Calculations on CaMg4Au2 in P42/mnm, #136 with r2SCAN (remark: metallic, and in good metals electrons carry most of the heat) yield a B/G ratio of 2.62, a speed of longitudinal sound waves of 3.82 km s⁻¹, a speed of sound (transverse waves) of 1.92 km s⁻¹, a mean sound velocity vm of 2.15 km s⁻¹, a ΘD of 229 K and a minimum lattice thermal conductivity κ_min of 0.54 W/mK. With r2SCAN, we obtain for β-barium orthotitanate a B/G ratio of 2.20, a speed of longitudinal sound waves of 4.66 km s⁻¹, a speed of sound (transverse waves) of 2.48 km s⁻¹, a mean sound velocity vm of 2.77 km s⁻¹, a ΘD of 316 K and a minimum lattice thermal conductivity κ_min of 0.79 W/mK. Calculations on Rh5Pt7 in C2/m, #12 with r2SCAN (remark: metallic, and in good metals electrons carry most of the heat) yield a B/G ratio of 2.42, a speed of longitudinal sound waves of 4.61 km s⁻¹, a speed of sound (transverse waves) of 2.38 km s⁻¹, a mean sound velocity vm of 2.67 km s⁻¹, a ΘD of 324 K and a minimum lattice thermal conductivity κ_min of 0.87 W/mK. Calculations on MgCrB4 in I-4m2, #119 with r2SCAN (remark: metallic, and in good metals electrons carry most of the heat) yield a B/G ratio of 1.01, a speed of longitudinal sound waves of 10.7 km s⁻¹, a speed of sound (transverse waves) of 7.00 km s⁻¹, a mean sound velocity vm of 7.68 km s⁻¹, a ΘD of 1131 K and a minimum lattice thermal conductivity κ_min of 3.4 W/mK. With r2SCAN, we obtain for Sc2CoCuC in P4/mmm (remark: metallic, and in good metals electrons carry most of the heat) a B/G ratio of 1.71, a speed of longitudinal sound waves of 6.67 km s⁻¹, a speed of sound (transverse waves) of 3.82 km s⁻¹, a mean sound velocity vm of 4.24 km s⁻¹, a ΘD of 516 K and a minimum lattice thermal conductivity κ_min of 1.3 W/mK. Calculations on Sm2Mo4O15 in P-1, #2 with r2SCAN yield a B/G ratio of 1.90, a speed of longitudinal sound waves of 4.73 km s⁻¹, a speed of sound (transverse waves) of 2.63 km s⁻¹, a mean sound velocity vm of 2.93 km s⁻¹, a ΘD of 350 K and a minimum lattice thermal conductivity κ_min of 0.90 W/mK. Calculations on Bi6ZnO7(PO4)2 in C2 with r2SCAN yield a B/G ratio of 2.23, a speed of longitudinal sound waves of 3.43 km s⁻¹, a speed of sound (transverse waves) of 1.82 km s⁻¹, a mean sound velocity vm of 2.03 km s⁻¹, a ΘD of 249 K and a minimum lattice thermal conductivity κ_min of 0.67 W/mK. With r2SCAN, we obtain for Ta2CN in P4/mmm, #123 (remark: metallic, and in good metals electrons carry most of the heat) a B/G ratio of 1.83, a speed of longitudinal sound waves of 6.36 km s⁻¹, a speed of sound (transverse waves) of 3.57 km s⁻¹, a mean sound velocity vm of 3.98 km s⁻¹, a ΘD of 535 K and a minimum lattice thermal conductivity κ_min of 1.5 W/mK. With r2SCAN, we obtain for MgCoNiGa in F-43m (remark: metallic, and in good metals electrons carry most of the heat) a B/G ratio of 1.73, a speed of longitudinal sound waves of 5.68 km s⁻¹, a speed of sound (transverse waves) of 3.25 km s⁻¹, a mean sound velocity vm of 3.61 km s⁻¹, a ΘD of 462 K and a minimum lattice thermal conductivity κ_min of 1.3 W/mK. Calculations on monoclinic silver rhodanide with r2SCAN yield a B/G ratio of 2.91, a speed of longitudinal sound waves of 2.97 km s⁻¹, a speed of sound (transverse waves) of 1.44 km s⁻¹, a mean sound velocity vm of 1.62 km s⁻¹, a ΘD of 184 K and a minimum lattice thermal conductivity κ_min of 0.48 W/mK. With r2SCAN, we obtain for CaMg3Pd2 in P6/mmm, #191 (remark: metallic, and in good metals electrons carry most of the heat) a B/G ratio of 1.99, a speed of longitudinal sound waves of 4.82 km s⁻¹, a speed of sound (transverse waves) of 2.65 km s⁻¹, a mean sound velocity vm of 2.95 km s⁻¹, a ΘD of 319 K and a minimum lattice thermal conductivity κ_min of 0.74 W/mK. Calculations on Ca3YAu4 in Im-3m, #229 with r2SCAN (remark: metallic, and in good metals electrons carry most of the heat) yield a B/G ratio of 2.70, a speed of longitudinal sound waves of 3.34 km s⁻¹, a speed of sound (transverse waves) of 1.66 km s⁻¹, a mean sound velocity vm of 1.87 km s⁻¹, a ΘD of 195 K and a minimum lattice thermal conductivity κ_min of 0.46 W/mK.